DFT results

At the DFT-PBEsol level, Li2GaPTe in P4/mmm (remark: doubtful: it includes the strain energy of another functional's geometry) shows a formation energy per atom of -0.47 eV per atom. At the revPBE+D3(BJ) level, AlIn2GaN4 in Cm shows a calculated bandgap energy of 1.03 eV. At the DFT-PBE level, a (001) film of Ti (about 12 Å thick, with Ag for the outermost Ti) shows a workfunction of 3.70 eV. At the DFT-PBEsol level, a neutral titanium interstitial in TiSi3C4 in P3m1 (supercell size: 32 atoms) shows a calculated E_gap (HOMO-LUMO) of 0.000 eV and a calculated largest Eg near the Fermi energy of 0.208 eV. At the DFT (r2SCAN) level, the Ag3Pt(111) surface in Pm-3m (6.9 Å thick layer) shows a workfunction of 4.73 eV. At the DFT (r2SCAN) level, a (100) slab of MgFeF4 (~10 Å thick ({110} of the parent tetragonal lattice)) shows an EA of 4.96 eV. At the PBE0@PBE level, AlB5N6 in R3 shows a calculated largest Eg near the Fermi energy of 7.269 eV and a calculated E_gap (HOMO-LUMO) of 7.269 eV. At the DFT-PBEsol level, the ordered W0.5Mo0.5Si2(110) surface in C2/m (8.9 Å thick layer) shows a workfunction of 5.02 eV. According to DFT-PBEsol, TiTa2Nb2N5 in I4/mmm has a DOS within ~0.4 eV of EF of 0.453 states/eV per atom. According to DFT-PBEsol, the ordered Hf0.5Zr0.5O2(010) surface in P21/m (5.4 Å thick layer) has a mean distance to the closest neighbouring atom of 2.049 Å, a z_max − z_min of the slab's atomic positions of 4.592 Å and a closest atom–atom distance of 1.951 Å. According to hybrid DFT (HSE06), Na3AgLi4S4 in P-43m has a calculated bandgap energy of 3.33 eV. According to DFT (LDA), a neutral lead monovacancy (site 1 of 2) in Pb2ZrTiO6 in P4mm (30-atom cell, μi = μi(pure element)) has a ΔEf of 4.74 eV. At the DFT-PBEsol level, Au4CuAgSn6 in P3m1 shows a formation energy per atom of -0.17 eV per atom. According to DFT-PBE, Sc4Zr2TiO12 in R-3 has a V/N of 11.7 Å³/atom. According to DFT (r2SCAN), CsCl-type ZrRu has a DOS within ~0.4 eV of EF of 0.301 states/eV per atom. At the DFT (r2SCAN) level, the δ′-NbN(10-10) surface in P63/mmc (5.0 Å thick layer) shows a DOS within ~0.2 eV of EF of 0.544 states/eV per atom.